Calculated properties

We ran ωB97M-V/SMD//B3LYP-D4 on H3PO4-mediated Ti–O bond scission in the TiO2 model cluster Ti(OH)3-OTi(OH)3 in water (3 extra explicit H2O, [etchant] = 1 M, incoming ligand coordinates to the metal first) (remark: this method missed its lab check; includes the metal's uptake of water; the metal may hold too few waters; forms with a further bridge, which can be much lower, were left out) and found that its electronic energy of the pre-reaction complex with respect to the separated reactants is -74.9 kJ mol⁻¹, its electronic energy of TS1 (Ti–O bond formation) relative to the isolated reactants is -64.4 kJ mol⁻¹, its electronic energy ΔE of intermediate 1 (bond unbroken, new ligand other than H₂O on the metal centre) with respect to the free reactants is -113.0 kJ mol⁻¹, its second-transition-state electronic energy ΔE measured from the isolated reactants (Ti–O bond making) is -105.3 kJ mol⁻¹, its electronic energy ΔE of intermediate 2 measured from the isolated reactants, with the bond retained and a new non-aqua ligand on the metal is -130.8 kJ mol⁻¹ and its electronic energy of TS3 (H transfer) relative to the separated reactants is -69.4 kJ mol⁻¹.